DFT results

Q: What does r2SCAN meta-GGA give for an O atom (bonded to 2 In, 1 Ga and 1 Zn; 3.39 Å from the defect) (the lower in coupling of 2 such) at an O vacancy (charge 0; the missing O was bonded to 1 In, 1 Ga and 2 Zn; nearest metals In at 1.7 Å, Zn at 1.9 Å, Zn at 2.1 Å, Ga at 2.6 Å and In at 3.3 Å) in amorphous form of InGaZnO4 (remark: such values missed their lab check; a learned potential made the glass)?
A: The oxygen-17 quadrupolar coupling C_Q is -2.75 MHz and the EFG tensor asymmetry is 0.42.